At the GGA-PBEsol level, C2 Ta1 V1 (space group No. 59) shows a Debye temperature derived from elastic moduli of 693.6 K.